formula, case, theory, remark, result
amorphous gallium zinc oxide with an atomic Ga:Zn ratio of 5:1, "Ga atom (bonded to 4 O and 1 H; to 5 O without the defect; 1.73 Å from the defect) at an O vacancy holding two H (charge 0; as two H on metals; the missing O was bonded to 3 Ga; nearest metals Ga at 1.6 Å, Ga at 2.0 Å, Ga at 2.1 Å, Ga at 3.5 Å and Ga at 3.5 Å)", HSE06 on r²SCAN geometries, such values missed their lab check; a learned potential made the glass, quadrupole coupling C_Q of ⁷¹Ga -11.3 MHz
reaction CH₃CH₂OH* + F* → CH₃CH₂O* + HF* on the Rh(111) surface, -, harmonic transition-state theory on RPBE//rev-vdW-DF2, -, "log10 of the backward rate constant in s⁻¹ (300 °C, per site at unit coverages) 10.1"